Computed values

compound; space group; case; theory; result
RbK2Cu3As2; R-3m; P substituting for As, 1 in 8; DFT (PBEsol); substitution energy -0.15 eV
hexagonal ZrFeSb (zirconium iron antimonide); P6_3mc; (11-20)-oriented surface, thickness t = 8.6 Å; r2SCAN meta-GGA; magnetic moment per atom 0.60 μB/atom
fluorite-type PtAl2; Fm-3m; Mo substituting for Pt, 1 in 16; SG4; substitution energy 4.34 eV
orthorhombic intermetallic Hf4PdCu; Cmmm; zinc replacing copper, 1-in-6 replacement; DFT (PBEsol); substitution energy -0.17 eV